Relaxed structures from a DFT study of Al on Ga's site at the Ga core of the 90° Shockley partial in GaAs (F-43m)

They can include metastable forms and reference structures, such as a clean host or a free molecule. Learned potentials proposed many of the starting structures, and made any amorphous part.

The defect in the dipole's cell (AlAs288Ga287, charge +2), relaxed in r2SCAN:
576
Lattice="19.6274 -19.6999 0.0151 21.968 19.6999 -0.0305 0 0 16.0337" pbc="T T T"
Ga 18.001 -12.707 0.008
As 10.982 -10.26 0.019
As 17.97 -10.248 0.008
Ga 20.288 -9.432 0.007
As 20.324 -6.975 0.011
As 27.203 -6.99 0.003
Ga 22.641 -6.153 0.007
Ga 29.506 -6.198 0.023
Ga 8.599 -6.145 0.014
Ga 15.702 -6.141 0.003
As 8.514 -3.681 0.013
As 15.827 -3.681 -0.001
As 22.762 -3.694 0.007
As 29.561 -3.742 0.015
Ga 3.823 -2.874 0.004
Ga 18.19 -2.867 0.006
Ga 25.082 -2.865 -0.002
As 3.51 -0.413 0.022
As 18.518 -0.421 0.004
As 35.449 2.826 -0.002
As 21.143 2.87 0.003
As 14.383 3.013 0.023
Ga 23.476 3.706 -0.003
Ga 37.759 3.713 -0.019
Ga 9.889 3.826 -0.006
Ga 16.667 3.765 0.021
As 30.603 6.099 0.029
As 16.723 6.197 0.018
As 23.585 6.161 0
Ga 12.156 7.008 0
Ga 19.019 6.999 0.006
Ga 25.915 6.971 0.002
Ga 32.94 6.951 -0.004
As 12.141 9.43 -0.002
As 19.032 9.444 0.006
As 25.95 9.432 -0.003
Ga 14.44 10.218 0.035
Ga 28.275 10.248 0.007
Ga 21.329 10.268 -0.005
As 21.288 12.723 -0.012
As 28.249 12.716 -0.01
Ga 16.693 13.469 -0.008
Ga 23.591 13.543 -0.017
Ga 18.852 16.8 -0.026
Ga 7.939 0.475 0.062
Ga 30.588 3.614 0.084
As 14.408 12.653 0.072
Ga 31.872 -3.015 0.216
Ga 13.899 0.634 0.308
As 32.43 -0.626 0.723
Ga 11.684 0.622 1.416
As 34.725 -0.616 1.735
As 12.259 -3.591 1.884
Ga 24.322 0.424 1.936
Ga 39.286 0.434 1.95
As 10.992 2.944 1.942
As 21.983 19.277 1.948
As 16.988 -16.815 2.001
Ga 19.29 -15.982 2.004
As 19.173 -13.531 2.006
As 26.05 -13.493 1.99
Ga 14.472 -12.745 2.013
Ga 21.476 -12.71 2.004
As 14.467 -10.262 2.009
As 21.44 -10.257 2.007
As 28.309 -10.242 1.998
Ga 30.619 -9.495 2.012
Ga 9.818 -9.404 2.027
Ga 16.801 -9.432 2.015
Ga 23.741 -9.431 2.007
As 30.608 -7.072 2.014
As 16.839 -6.963 2.022
As 23.769 -6.981 2.009
As 9.832 -6.91 2.015
Ga 19.177 -6.151 2.016
Ga 26.073 -6.173 2.005
Ga 12.183 -6.075 1.956
As 5.03 -3.675 2.018
As 19.302 -3.691 2.024
As 26.164 -3.718 2.003
Ga 35.107 -3.034 2.006
Ga 21.641 -2.859 2.008
Ga 28.468 -2.933 2.016
Ga 14.7 -2.812 1.992
As 28.786 -0.477 1.952
As 21.963 -0.411 1.989
Ga 4.655 0.432 2.039
Ga 17.514 0.418 2.045
As 4.242 2.875 1.989
As 17.731 2.873 2.021
As 24.637 2.87 1.991
Ga 34.157 3.571 2.004
Ga 20.034 3.703 2.013
Ga 27.011 3.665 1.999
Ga 6.484 3.774 1.974
Ga 13.235 3.842 1.996
As 27.09 6.134 2
As 34.103 6.071 1.991
As 20.137 6.157 2.01
As 13.284 6.255 2.019
Ga 29.438 6.935 2.039
Ga 8.703 7.035 1.966
Ga 15.59 6.998 2.022
Ga 22.444 6.988 2.006
As 15.59 9.43 2.033
As 22.477 9.446 2.002
As 29.464 9.423 2.011
Ga 17.881 10.247 2.011
Ga 24.792 10.267 2
As 17.838 12.693 2.007
As 24.765 12.73 1.991
Ga 20.123 13.527 1.993
Ga 27.082 13.56 1.997
As 20.011 15.98 1.976
Ga 22.291 16.818 1.969
Ga 32.893 -6.296 2.119
Ga 7.347 -2.803 2.051
As 15.224 -0.4 2.08
As 31.71 2.769 2.136
As 32.855 -3.867 2.242
As 7.04 -0.34 2.163
Ga 31.032 0.395 2.454
As 11.792 -0.377 3.692
Ga 11.188 -2.765 3.929
As 38.083 -0.428 3.893
Ga 27.64 0.402 3.906
Ga 35.696 0.416 3.869
Ga 9.858 3.829 3.949
As 20.44 -16.822 4.007
Ga 22.725 -15.986 4.009
As 15.678 -13.541 4.011
As 22.619 -13.539 4.009
Ga 18 -12.715 4.009
Ga 24.905 -12.71 4.007
As 10.984 -10.27 4.023
As 17.971 -10.256 4.014
As 24.866 -10.269 4.01
Ga 27.158 -9.466 4.005
Ga 13.306 -9.396 4.008
Ga 20.29 -9.438 4.012
As 20.325 -6.981 4.016
As 27.158 -7.037 4.011
As 13.328 -6.907 3.994
Ga 29.467 -6.329 4.017
Ga 22.64 -6.155 4.013
Ga 15.683 -6.113 4.027
Ga 8.672 -6.017 4.021
As 29.459 -3.916 4.005
As 36.24 -3.765 4.028
As 22.755 -3.699 4.011
As 15.781 -3.645 4.045
As 8.7 -3.502 4.018
Ga 3.781 -2.882 4.004
Ga 25.071 -2.878 4.005
Ga 18.165 -2.85 4.029
As 3.441 -0.426 3.978
As 25.338 -0.425 3.98
Ga 1.124 0.425 3.97
Ga 20.875 0.421 4.032
As 28.148 2.824 4.026
As 14.303 2.876 3.975
As 21.161 2.871 4.013
As 35.42 2.858 3.99
As 7.583 3.005 3.983
Ga 16.598 3.693 4.016
Ga 23.493 3.701 4.001
Ga 37.757 3.702 3.97
As 16.691 6.145 4.022
As 23.6 6.162 4.004
As 9.853 6.252 3.954
Ga 32.942 6.937 4.005
Ga 12.146 7.033 4.016
Ga 18.992 6.966 4.012
Ga 25.93 6.982 4.002
As 19.017 9.417 4.01
As 12.135 9.456 4.017
As 25.972 9.453 3.999
Ga 14.446 10.203 4.044
Ga 21.314 10.25 4.005
Ga 28.302 10.29 4.006
As 21.274 12.706 3.997
As 28.308 12.777 3.993
Ga 16.693 13.485 4.018
Ga 23.574 13.528 3.991
As 23.456 15.983 3.976
Ga 18.854 16.82 3.972
As 18.525 -0.407 4.09
Ga 14.085 0.404 4.074
Ga 30.571 3.606 4.131
As 30.598 6.092 4.071
As 14.426 12.63 4.082
Ga 31.668 -3.041 4.245
Ga 8.083 0.618 4.252
As 31.15 -0.639 4.773
Ga 10.308 0.613 5.325
As 28.847 -0.624 5.765
As 34.782 -0.48 5.919
Ga 39.242 0.421 5.911
As 10.952 2.93 5.912
As 21.964 19.281 5.934
As 16.96 -16.824 6.008
Ga 19.269 -15.991 6.009
As 19.161 -13.538 6.017
As 26.046 -13.494 6.021
Ga 14.509 -12.702 6.018
Ga 21.466 -12.717 6.014
As 21.431 -10.264 6.019
As 14.485 -10.233 6.011
As 28.31 -10.247 6.007
Ga 30.613 -9.473 6.035
Ga 9.818 -9.407 6.025
Ga 16.816 -9.422 6.018
Ga 23.732 -9.442 6.015
As 16.852 -6.961 6.019
As 23.755 -6.994 6.02
As 30.605 -7.047 6.043
As 9.829 -6.914 6.02
Ga 19.186 -6.151 6.021
Ga 26.059 -6.204 6.02
Ga 12.173 -6.063 6.015
As 26.125 -3.758 6.018
As 4.995 -3.711 5.998
As 19.311 -3.695 6.025
As 12.228 -3.572 6.019
Ga 28.424 -3.027 5.99
Ga 21.649 -2.865 6.02
Ga 35.082 -2.942 6.015
Ga 7.297 -2.825 5.989
As 6.735 -0.411 6.019
As 21.973 -0.418 6.035
Ga 4.459 0.422 6.011
Ga 24.297 0.435 6.008
As 4.232 2.881 5.998
As 17.706 2.866 6.023
As 24.62 2.879 6.015
Ga 13.244 3.726 5.98
Ga 20.024 3.69 6.013
Ga 26.977 3.693 6.004
Ga 34.238 3.688 6.034
Ga 6.487 3.771 5.998
As 20.129 6.147 6.015
As 34.158 6.15 6.007
As 13.266 6.171 6
As 27.079 6.154 6.014
Ga 8.706 7.022 5.967
Ga 15.565 6.967 6.024
Ga 22.44 6.974 6.007
Ga 29.422 6.963 6.047
As 15.579 9.406 6.044
As 22.471 9.431 6.007
As 29.458 9.44 6.018
Ga 17.874 10.223 6.014
Ga 24.786 10.249 6.002
As 17.841 12.668 6.01
As 24.75 12.709 5.993
Ga 20.118 13.527 5.998
Ga 27.064 13.532 5.988
As 20.003 15.984 5.982
Ga 22.282 16.821 5.976
Ga 32.902 -6.286 6.095
Ga 14.642 -2.788 6.07
Ga 17.337 0.424 6.09
As 31.912 2.822 6.149
As 32.869 -3.853 6.173
As 14.946 -0.339 6.218
Ga 32.554 0.441 6.456
As 10.178 -0.393 7.627
Ga 10.811 -2.785 7.919
As 25.502 -0.424 7.946
Ga 27.897 0.415 7.901
Ga 35.933 0.39 7.876
Ga 9.87 3.805 7.903
As 20.429 -16.824 8.015
Ga 22.714 -15.986 8.006
As 15.681 -13.531 8.024
As 22.623 -13.534 8.019
Ga 18 -12.707 8.024
Ga 24.904 -12.677 8.012
As 10.983 -10.259 8.033
As 17.969 -10.248 8.026
As 24.881 -10.237 8.021
Ga 13.312 -9.415 8.02
Ga 20.288 -9.432 8.024
Ga 27.185 -9.439 8.016
As 20.323 -6.974 8.029
As 27.203 -6.993 8.025
As 13.349 -6.936 8.003
Ga 22.641 -6.153 8.026
Ga 29.506 -6.199 8.04
Ga 8.593 -6.141 8.02
Ga 15.7 -6.139 8.028
As 36.23 -3.793 8.003
As 8.503 -3.68 8.003
As 15.82 -3.681 8.034
As 22.762 -3.693 8.026
As 29.562 -3.743 8.032
Ga 3.795 -2.889 8.007
Ga 18.183 -2.868 8.035
Ga 25.082 -2.865 8.017
As 3.402 -0.436 8.024
As 38.231 -0.437 7.955
Ga 1.071 0.418 8.006
Ga 7.896 0.426 7.965
Ga 20.838 0.421 8.023
As 35.449 2.825 8.016
As 7.637 2.891 7.971
As 21.14 2.868 8.024
As 28.187 2.853 7.985
As 14.37 3.001 8.016
Ga 23.474 3.704 8.017
Ga 37.758 3.712 7.999
Ga 16.655 3.756 8.024
As 30.604 6.099 8.045
As 9.846 6.226 7.963
As 16.715 6.189 8.029
As 23.583 6.158 8.018
Ga 12.147 6.995 7.994
Ga 19.011 6.992 8.019
Ga 25.914 6.968 8.019
Ga 32.94 6.951 8.012
As 12.138 9.421 8.008
As 19.025 9.437 8.022
As 25.947 9.428 8.012
Ga 14.436 10.213 8.046
Ga 28.273 10.245 8.022
Ga 21.322 10.259 8.01
As 21.278 12.714 8.004
As 28.244 12.711 8.001
Ga 16.691 13.466 8.007
Ga 23.579 13.531 7.997
As 23.463 15.987 7.983
Ga 18.851 16.799 7.991
As 18.505 -0.422 8.054
Ga 30.589 3.614 8.101
As 14.406 12.649 8.088
Ga 31.874 -3.016 8.233
Ga 13.908 0.62 8.291
As 32.433 -0.626 8.739
Ga 11.631 0.67 9.245
As 34.727 -0.618 9.753
As 12.215 -3.548 9.898
As 10.999 2.967 9.877
Ga 6.492 3.758 9.936
As 16.985 -16.816 10.022
Ga 19.286 -15.981 10.023
As 19.171 -13.531 10.025
As 26.051 -13.507 10.005
Ga 14.471 -12.746 10.03
Ga 21.472 -12.709 10.021
As 14.467 -10.263 10.026
As 21.44 -10.257 10.025
As 28.313 -10.267 10.017
Ga 30.619 -9.504 10.023
Ga 9.818 -9.407 10.04
Ga 16.801 -9.434 10.033
Ga 23.741 -9.432 10.026
As 30.607 -7.079 10.029
As 16.839 -6.965 10.043
As 23.77 -6.982 10.027
As 9.828 -6.913 10.021
Ga 19.177 -6.154 10.036
Ga 26.074 -6.175 10.024
Ga 12.169 -6.047 9.974
As 4.999 -3.707 10.025
As 19.303 -3.693 10.045
As 26.166 -3.72 10.02
Ga 35.107 -3.037 10.023
Ga 7.323 -2.891 10.043
Ga 21.642 -2.86 10.027
Ga 28.47 -2.934 10.033
Ga 14.663 -2.819 10.019
As 28.79 -0.478 9.967
As 6.9 -0.433 10.009
As 21.965 -0.413 10.014
Ga 4.525 0.427 10.007
Ga 24.323 0.424 9.956
Ga 39.272 0.431 9.981
As 4.238 2.879 9.998
As 17.71 2.871 10.035
As 24.637 2.869 10.01
Ga 34.157 3.57 10.021
Ga 20.022 3.698 10.031
Ga 27.011 3.665 10.016
Ga 13.244 3.854 9.985
As 27.089 6.133 10.017
As 34.103 6.07 10.008
As 20.128 6.151 10.025
As 13.281 6.261 10.021
Ga 8.713 7.003 9.973
Ga 15.59 6.999 10.033
Ga 22.438 6.981 10.022
As 15.587 9.429 10.047
As 22.47 9.438 10.018
As 29.463 9.421 10.026
Ga 17.878 10.245 10.027
Ga 24.784 10.255 10.015
As 17.835 12.691 10.024
As 24.751 12.715 10.005
Ga 20.119 13.523 10.011
Ga 27.067 13.532 10.006
As 20.006 15.976 9.996
Ga 22.285 16.813 9.988
As 21.963 19.271 9.989
Ga 32.892 -6.3 10.135
As 15.139 -0.399 10.127
Ga 17.459 0.421 10.086
Ga 29.438 6.933 10.055
As 31.711 2.769 10.153
As 32.855 -3.87 10.258
Ga 31.034 0.395 10.47
As 11.489 -0.31 11.685
As 38.077 -0.43 11.923
Ga 27.644 0.402 11.922
Ga 35.692 0.415 11.891
Ga 9.941 3.766 11.918
As 20.446 -16.822 12.025
Ga 22.729 -15.983 12.022
As 15.677 -13.543 12.028
As 22.619 -13.538 12.026
Ga 17.998 -12.716 12.028
Ga 24.906 -12.716 12.02
As 10.982 -10.27 12.039
As 17.972 -10.259 12.031
As 24.869 -10.274 12.026
Ga 27.164 -9.477 12.02
Ga 13.303 -9.395 12.021
Ga 20.29 -9.44 12.029
As 20.328 -6.984 12.032
As 27.16 -7.046 12.028
As 13.323 -6.902 12.003
Ga 29.468 -6.333 12.032
Ga 22.641 -6.155 12.029
Ga 8.663 -6.059 12.031
Ga 15.68 -6.114 12.045
As 29.459 -3.92 12.021
As 36.238 -3.768 12.047
As 22.759 -3.701 12.027
As 8.678 -3.547 12.017
Ga 3.786 -2.897 12.024
Ga 18.159 -2.852 12.045
Ga 25.074 -2.878 12.02
Ga 11.127 -2.761 11.957
As 3.449 -0.436 12.015
As 25.344 -0.425 11.995
Ga 1.122 0.424 12.003
Ga 20.863 0.421 12.048
Ga 7.561 0.646 12.026
As 28.15 2.825 12.043
As 14.272 2.898 11.991
As 21.154 2.87 12.029
As 35.419 2.857 12.009
As 7.619 3.03 11.993
Ga 16.59 3.694 12.033
Ga 23.488 3.699 12.017
Ga 37.756 3.7 11.989
As 16.685 6.147 12.037
As 9.857 6.202 11.975
As 23.596 6.16 12.02
Ga 32.941 6.936 12.021
Ga 12.145 7.024 12.025
Ga 18.989 6.964 12.028
Ga 25.927 6.978 12.019
As 12.129 9.447 12.032
As 19.015 9.415 12.027
As 25.967 9.447 12.015
Ga 21.313 10.248 12.022
Ga 28.298 10.277 12.023
As 21.273 12.704 12.015
As 28.296 12.762 12.007
Ga 16.691 13.482 12.036
Ga 23.574 13.524 12.008
As 23.457 15.981 11.995
Ga 18.853 16.818 11.993
As 15.773 -3.645 12.06
As 18.503 -0.407 12.109
Ga 13.948 0.44 12.086
Ga 30.571 3.606 12.148
As 30.598 6.092 12.087
Ga 14.443 10.197 12.059
As 14.423 12.625 12.098
Ga 31.668 -3.044 12.262
As 31.151 -0.64 12.789
As 28.849 -0.625 13.781
Al 10.92 0.646 13.806
As 34.777 -0.481 13.938
Ga 39.249 0.422 13.935
As 16.965 -16.823 14.025
Ga 19.275 -15.992 14.028
As 19.162 -13.539 14.034
As 26.055 -13.497 14.034
Ga 14.508 -12.704 14.032
Ga 21.467 -12.718 14.034
As 21.432 -10.266 14.036
As 28.316 -10.261 14.022
As 14.485 -10.235 14.022
Ga 9.817 -9.413 14.044
Ga 16.816 -9.425 14.033
Ga 23.733 -9.443 14.029
As 16.854 -6.965 14.032
As 23.756 -6.995 14.034
As 9.826 -6.919 14.04
Ga 19.188 -6.154 14.035
Ga 26.06 -6.204 14.032
Ga 12.171 -6.074 14.025
As 26.126 -3.759 14.033
As 5.011 -3.705 14.022
As 19.315 -3.698 14.034
As 12.22 -3.577 14.021
Ga 28.425 -3.029 14.006
Ga 7.337 -2.887 14.003
Ga 21.652 -2.866 14.032
Ga 35.08 -2.944 14.033
As 21.98 -0.419 14.04
Ga 4.531 0.434 14.011
Ga 24.302 0.436 14.018
As 4.251 2.885 14.01
As 17.695 2.871 14.041
As 24.621 2.879 14.029
As 10.991 3.027 13.993
Ga 20.02 3.691 14.029
Ga 26.978 3.693 14.02
Ga 6.503 3.77 14.049
Ga 13.31 3.791 14.026
As 20.127 6.149 14.032
As 34.156 6.15 14.024
As 13.278 6.216 14.025
As 27.078 6.153 14.031
Ga 8.719 7.005 13.99
Ga 15.584 6.986 14.046
Ga 22.44 6.975 14.024
As 22.473 9.434 14.024
As 29.457 9.439 14.036
Ga 17.881 10.231 14.032
Ga 24.789 10.252 14.02
As 17.845 12.674 14.028
As 24.756 12.714 14.011
Ga 20.123 13.531 14.017
Ga 27.073 13.531 14.009
As 20.01 15.988 14.001
Ga 22.292 16.823 13.999
As 21.979 19.282 13.967
Ga 30.615 -9.477 14.054
As 30.605 -7.05 14.06
Ga 32.901 -6.288 14.112
Ga 14.631 -2.782 14.08
As 6.899 -0.422 14.065
Ga 17.303 0.431 14.096
Ga 34.237 3.688 14.051
Ga 29.422 6.961 14.064
As 15.585 9.42 14.062
As 32.868 -3.856 14.191
As 14.876 -0.322 14.219
As 31.91 2.822 14.167
Ga 32.551 0.441 14.475
As 10.213 -0.448 15.831
Ga 27.896 0.415 15.917
Ga 35.931 0.392 15.892
As 20.443 -16.823 16.028
Ga 22.728 -15.99 16.037
As 15.681 -13.53 16.04
As 22.628 -13.537 16.033
Ga 24.907 -12.676 16.033
As 24.882 -10.236 16.033
Ga 13.314 -9.423 16.031
Ga 27.185 -9.435 16.026
As 13.354 -6.947 16.011
As 36.231 -3.791 16.02
Ga 10.848 -2.865 15.966
As 25.502 -0.424 15.96
As 38.228 -0.436 15.971
Ga 1.138 0.423 16.015
Ga 20.847 0.423 16.021
As 7.651 2.922 16.024
As 28.186 2.853 16.001
As 9.853 6.242 16.001
As 23.485 16.001 16.002
